Simulation summary

* ordered PbZr0.5Ti0.5O3 [P4mm, #99]: r2SCAN thermal pressure coefficient along the a axis at 300 K 3.2 MPa/K, thermal pressure coefficient along the b axis at 300 K 3.2 MPa/K, ∂Pc/∂T at constant strain at 300 K 0.41 MPa/K
* CsYbCl3 [Pm-3m, #221]: r2SCAN+rVV10 (remark: has imaginary modes) softest phonon mode frequency (negative if unstable) -13 cm^-1, max. phonon frequency 287 cm^-1, ωLO,max at Γ 274 cm^-1